According to DFT-PBEsol, P_C in wurtzite silicon carbide (1 in 24) (remark: doubtful) has a total spin magnetic moment of the cell of 0.308 Bohr magnetons and a maximum local spin moment of 0.003 Bohr magnetons. According to WC, I substituting for Se in WMo3Se2Te6 (P-6m2) (1 in 6) (remark: doubtful: the moment doesn't fit the electron count, so bands are partly filled on this k-mesh) has a total spin magnetic moment of the cell of 0.611 Bohr magnetons and a maximum local spin moment of 0.114 Bohr magnetons.